1. ZrPtNiCd [No. 216]: MACE-MPA-0 (machine-learned potential) ΔH<sub>f</sub> -0.51 eV/atom
2. CrNi<sub>3</sub> [No. 123]: DFT-PBEsol mean atomic volume 10.5 A^3/atom